Ba$_{2}$AuAs (space group Fm-3m) / PBEsol / V/N: 30.1 Å³/atom
RbMgCrF$_{6}$ (space group P312) / r2SCAN / E$_{form}$: -3.37 eV/atom
CaInAlS$_{4}$ (space group Cmcm), neutral indium antisite on the aluminum site, 28-atom cell / r2SCAN / average displacement of first-nearest-neighbor atoms away from the defect site: 0.184 Å / maximum atomic displacement in the host lattice: 0.226 Å
(010)-oriented Sc$_{4}$S$_{5}$Se surface (space group C2/m), 3.7 Å film / N12-SX / E$_{vac}$ − E$_{VBM}$: 6.63 eV
Sc$_{5}$InSb$_{2}$Te$_{4}$ (space group P1) / SevenNet-l3i5 (machine-learned potential) / polycrystalline shear modulus in the Voigt-Reuss-Hill approximation: 21.71 GPa / E$_{VRH}$: 56.68 GPa / maximum zone-centre vibrational frequency of the computational cell: 193.9 cm⁻¹ / mixing energy relative to Sc$_{3}$SbTe$_{2}$ and In$_{3}$SbTe$_{2}$ in the C2/c structure: 12.19 meV/atom / polycrystalline Poisson's ratio ν (Hill average): 0.305 / longitudinal acoustic velocity (polycrystalline average): 3.712 km/s
Bi2SSeI2 (space group Pm), sheet, 1 layer / r2SCAN+D3(BJ) (remark: doubtful) / electron affinity: 4.33 eV
Sc$_{2}$ZnAl$_{3}$ (space group P6$_{3}$/mmc), copper-for-zinc substitution, 1 in 6 / MACE-MPA-0 (machine-learned potential) / substitutional energy: -0.19 eV
(110)-oriented Ti$_{2}$CO surface (space group I4$_{1}$/amd), 4.5 Å film / r2SCAN / average distance from each atom to its closest neighbor: 2.054 Å / slab thickness between the outermost nuclei: 3.086 Å / closest atom–atom distance: 2.022 Å
Sc$_{2}$AsS (space group R-3m), lanthanum-for-scandium substitution, 1 in 14 / OFR2 / density of electronic states g(E) within roughly 0.4 eV on either side of the Fermi level: 0.407 states/eV per atom
Ta$_{3}$TiV$_{4}$Si$_{4}$ (space group I4mm) / MS1 (remark: doubtful: it includes the strain energy of another functional's geometry) / E$_{form}$: -0.56 eV/atom
SrCaMgPSb (space group Cmc21) / r2SCAN / E$_{form}$: -1.18 eV/atom
NbMo2Ir (space group Ama2) / r2SCAN+SOC / density of electronic states g(E) within roughly 0.4 eV on either side of the Fermi level: 0.956 states/eV per atom
(11-20)-oriented HgSbAs surface (space group R3m), 9.7 Å film / TM / electron affinity: 3.98 eV
WCr (space group P4/nmm) / SevenNet-0 (machine-learned potential) / E$_{form}$: -0.12 eV/atom
CoTeI (space group C2/m), 2D sheet, 1 layer / HSE06 / E$_{vac}$ − E$_{VBM}$: 5.39 eV
(110)-oriented V$_{2}$MoPd surface (space group P4/mmm), 6.5 Å film / HSE12s+SOC / density of electronic states g(E) within roughly 0.2 eV on either side of the Fermi level: 0.669 states/eV per atom
TaNb$_{3}$Ru$_{6}$ (space group Amm2) / MACE-MPA-0 (machine-learned potential) / V/N: 15.9 Å³/atom
CuO (space group I4/m), iron-for-copper substitution, 1 in 16 / HSE06 / spin polarisation of the electronic states near the Fermi level: -7.18 % / total spin magnetic moment of the cell: 3.784 μ_B / maximum atom-resolved spin moment: 4.010 μ_B
InAl$_{5}$As$_{6}$ (space group P-4m2) / HSE06 / computed max. energy gap near E$_{F}$: 2.023 eV / computed ε(lowest unoccupied) − ε(highest occupied): 2.023 eV
TiAl3-type VPt$_{3}$, indium-for-vanadium substitution, 1 in 9 / PBEsol / density of electronic states g(E) within roughly 0.4 eV on either side of the Fermi level: 0.947 states/eV per atom / spin polarisation of the electronic states near the Fermi level: 4.78 %
(11-20)-oriented Hf$_{2}$TaC$_{2}$N surface (space group P3m1), 9.6 Å film / r2SCAN+SOC / WF: 3.35 eV
Ba2Cu3O5 (space group Cmmm) / PBEsol / Debye temperature (elastic): 375.0 K
La$_{2}$Ru$_{3}$RhGe$_{4}$ (space group P-4m2), neutral native lanthanum interstitial, 30-atom cell, from the pure elements / PBEsol / E$_{f}$: 5.13 eV
α-SnO (space group P4/nmm), 2D sheet, 1 layer / r2SCAN+D3(BJ) / E$_{form}$: -1.32 eV/atom
Co2PtNi2, (001) film, about 8 Å thick ({110} on the underlying tetragonal axes), with Pd for the outermost Co / r2SCAN / density of electronic states g(E) within roughly 0.2 eV on either side of the Fermi level: 0.819 states/eV per atom / spin polarisation of the electronic states near the Fermi level: -53.76 % / maximum atom-resolved spin moment: 2.066 μ_B
Mo$_{2}$Sb$_{3}$ (space group C2/m) / r2SCAN / density of electronic states g(E) within roughly 0.4 eV on either side of the Fermi level: 0.454 states/eV per atom
(100)-oriented HfNiSi$_{2}$ surface (space group P4/nmm), 14.6 Å film / TM (remark: doubtful: it includes the strain energy of another functional's geometry) / surface energy per unit area: 2.36 J m⁻²
β-PbO2 (space group P42/mnm), Si substituting for Pb, 1 in 8 / PBEsol / substitutional energy: -4.09 eV
K$_{4}$Cu$_{2}$AsSb (space group Amm2), neutral native potassium interstitial, 32-atom cell / HSE06 / computed max. energy gap near E$_{F}$: 1.402 eV / computed ε(lowest unoccupied) − ε(highest occupied): 0.000 eV
Pt$_{2}$PdGe (space group Fmmm) / v2-sregTM / density of electronic states g(E) within roughly 0.4 eV on either side of the Fermi level: 0.355 states/eV per atom
TlHgInBr3Cl3 (space group P1) / LAK (remark: doubtful: it includes the strain energy of another functional's geometry) / E$_{form}$: -1.13 eV/atom
vacancy-ordered double perovskite Cs2TeBr6 (space group Fm-3m), neutral Cs vacancy, 36-atom cell, from the pure elements / LDA (remark: doubtful: it includes the strain energy of another functional's geometry) / E$_{f}$: 5.48 eV